DFT results

Formula & Case & Method & Remark & Result \\
\hline
chlorine interstitial (Cl_i) in a-In-Ga-Zn-O with In:Ga:Zn = 2:1:2 & EF = E_CBM, with respect to ½Cl2, site geometry at charge -1: chloride ion, d(Cl–Zn) = 2.57 Å, d(Cl–In) = 2.58 Å & DD-PBE0 & a learned potential made the glass; not checked against measurements; one site in one model & E_form, charge state -1 -1.67 eV \\
AlH2(N(CH3)3) adsorbed on Mo(110) & - & rev-vdW-DF2 & this method missed its lab check; some starts fell apart, so it may be short-lived & formation energy relative to Al(s), CH4(g), NH3(g) and H2(g) -0.36 eV \\
a-InGaZnO4 (cooled at 3 K/ps) with interstitial O & at a site where it rests at charge 0 as a peroxide ion, with O bonded to Ga at 2.04 Å, Zn at 2.13 Å, In at 2.27 Å, and O bonded to In at 2.16 Å, In at 2.20 Å, Fermi level at the conduction band minimum, against ½O2 & HSE & a learned potential made the glass; not checked against measurements, and a related check on crystals missed; one site in one model; includes a lasting rearrangement of the glass & E_form, charge state 0 0.63 eV \\
Al[CH3CH(CH2)CH3]3Cl adsorbate on the Al-terminated Al3Ti(110) slab & - & optB88-vdW//rev-vdW-DF2 & the same calculation in rev-vdW-DF2 missed its lab check & formation energy relative to Al(s), CH4(g), HCl(g) and H2(g) 4.67 eV \\
interstitial H in amorphous In-Ga-Zn oxide (In:Ga:Zn = 1:2:1) & mean over 7 sites with 2 Ga around the hydroxyl's O, Fermi level at the conduction band minimum, against ½H2 & HSE & a learned potential made the glass; not checked against measurements & E_form, charge state +1 -0.46 eV \\
Hf(cyclo[CCHCHCHCH])Cl3 adsorbed on Hf/N-terminated HfN(100) & - & rev-vdW-DF2 & this method missed its lab check & formation energy relative to Hf(s), CH4(g), HCl(g) and H2(g) -3.35 eV \\
Ru(acac)(CO)2 adsorbed on Al-terminated RuAl(100) & acac: acetylacetonate & optB88-vdW//rev-vdW-DF2 & the same calculation in rev-vdW-DF2 missed its lab check & formation energy relative to Ru(s), CH4(g), H2O(g) and H2(g) 4.91 eV \\
OBO on Ir(111) & - & r2SCAN+rVV10//rev-vdW-DF2 & the same calculation in rev-vdW-DF2 missed its lab check & reaction energy to form it from the gases H2O, BH3 and H2 -2.38 eV \\
CHCHCCH adsorbed on Cu(111) & - & r2SCAN+rVV10//rev-vdW-DF2 & the same calculation in rev-vdW-DF2 missed its lab check & formation energy referenced to gas-phase CH4 and H2 6.42 eV \\
near-interface O vacancy in HfSiO4/Si(001) & 5.7 Å into the amorphous HfSiO4 from interface 2, the lower (001) face of Si against HfSiO4, at a site bonded to 2 Si, Fermi level at the VBM of Si, against O2 molecules & r²SCAN & one site in one model; not converged with the cell's size; a lower structure may be missing; not checked against measurements & E_form(q = +2) 5.80 eV \\
interstitial chlorine in amorphous gallium zinc oxide (Ga:Zn = 1:2) & at a site where it rests at charge -1 as a chloride ion, with Cl bonded to Zn at 2.23 Å, Zn at 2.55 Å, Zn at 2.76 Å, Zn at 2.85 Å, Fermi level at the conduction band minimum, against ½Cl2 & HSE & a learned potential made the glass; not checked against measurements; one site in one model & E_form, charge state -1 -0.45 eV \\
cyclo[C(CH3)(O)CHCHCHCH] adsorbed on Ru(0001) & - & RPBE//rev-vdW-DF2 & the same calculation in rev-vdW-DF2 missed its lab check & reaction energy to form it from the gases CH4, H2O and H2 7.37 eV \\
Ta(N(CH3)2)2(NH2) adsorbed on N-terminated ε-TaN(10-11) & - & optB88-vdW//rev-vdW-DF2 & the same calculation in rev-vdW-DF2 missed its lab check & formation energy relative to Ta(s), CH4(g), NH3(g) and H2(g) -0.64 eV \\
CH3C on Rh(211) & - & r2SCAN+rVV10//rev-vdW-DF2 & the same calculation in rev-vdW-DF2 missed its lab check; the slab's lower magnetic state isn't used & formation energy referenced to gas-phase CH4 and H2 1.00 eV \\
fluorine substituting for oxygen in amorphous indium zinc oxide with In:Zn = 1:2 & Fermi level at the conduction band edge, reference states ½F2 and ½O2, oxygen site with original nearest neighbors Zn (1.99 Å) and In (2.17, 2.19, 2.35 Å) & r²SCAN & a learned potential made the glass; not checked against measurements; one site in one model & E_form, charge state +1 -1.63 eV \\
SiHN(CH3)2 on Ni-terminated δ-Ni2Si(100), axes b < a < c & - & RPBE//rev-vdW-DF2 & the same calculation in rev-vdW-DF2 missed its lab check & formation energy (gas-phase reference states: CH4, NH3, SiH4, H2) 1.04 eV \\